Calculations on the (110) surface of vacancy-ordered double perovskite Cs2SnCl6 (space group Fm-3m) (7.3 Å film) with DFT-r2SCAN yield an average nearest-neighbor distance of 2.697 Å, a geometric slab thickness excluding atomic radii of 7.001 Å and a minimum interatomic distance of 2.423 Å.
Calculations on the (11-20) surface of TaNbC2 (space group P-6m2) (9.2 Å film) with DFT-PBE yield an average nearest-neighbor distance of 2.166 Å, a geometric slab thickness excluding atomic radii of 7.521 Å and a minimum interatomic distance of 2.030 Å.
With DFT-PBEsol, we obtain for Co3La2(110) (space group #64) (thickness t = 8.5 Å) an average nearest-neighbor distance of 2.412 Å, a geometric slab thickness excluding atomic radii of 7.924 Å and a minimum interatomic distance of 2.239 Å.
Calculations on SiC(11-20) (space group #194) (thickness t = 7.1 Å) with DFT-PBEsol yield an average nearest-neighbor distance of 1.920 Å, a geometric slab thickness excluding atomic radii of 5.707 Å and a minimum interatomic distance of 1.862 Å.
With DFT (LDA), we obtain for the (11-20) surface of BaSrCuO2Br (space group R3m) (6.1 Å film) an average nearest-neighbor distance of 2.177 Å, a geometric slab thickness excluding atomic radii of 4.263 Å and a minimum interatomic distance of 1.767 Å.
Calculations on α-quartz SiO2(0001) (thickness t = 5.5 Å) with DFT-PBEsol yield an average nearest-neighbor distance of 1.578 Å, a geometric slab thickness excluding atomic radii of 4.478 Å and a minimum interatomic distance of 1.525 Å.
Calculations on CsCl-type RuTi(110) (thickness t = 6.5 Å) with DFT-r2SCAN yield an average nearest-neighbor distance of 2.611 Å, a geometric slab thickness excluding atomic radii of 4.328 Å and a minimum interatomic distance of 2.568 Å.
With DFT-PBE, we obtain for TiGe2O6(001) (space group #5) (thickness t = 17.6 Å) an average nearest-neighbor distance of 1.766 Å and a geometric slab thickness excluding atomic radii of 14.87 Å.
Calculations on L12 FeNi3(111) (space group #221) (thickness t = 6.1 Å) with DFT-PBE yield an average nearest-neighbor distance of 2.472 Å, a geometric slab thickness excluding atomic radii of 4.039 Å and a minimum interatomic distance of 2.466 Å.
Calculations on NiCo2Si6(100) (space group #71) (thickness t = 5.7 Å) with DFT-PBEsol yield an average nearest-neighbor distance of 2.286 Å, a geometric slab thickness excluding atomic radii of 3.781 Å and a minimum interatomic distance of 2.276 Å.
Calculations on PbSi4Ge5(100) (space group #119) (thickness t = 8.1 Å) with DFT-PBE (remark: doubtful: the cells may differ in a second way, such as a distortion that only some of them made, so their differences needn't come from the stated change) yield an average nearest-neighbor distance of 2.477 Å, a geometric slab thickness excluding atomic radii of 10.05 Å and a minimum interatomic distance of 2.389 Å.
With DFT-PBE, we obtain for zincblende AlAs(110) (space group #216) (thickness t = 4.1 Å) an average nearest-neighbor distance of 2.414 Å, a geometric slab thickness excluding atomic radii of 2.485 Å and a minimum interatomic distance of 2.414 Å.